Crystal; Symmetry; Case; Theory; Volume per atom [Å3/atom]
YCu4Al2; I4/mmm, #139; (001) in-plane biaxial strain of -1.2%; GAM; 15.1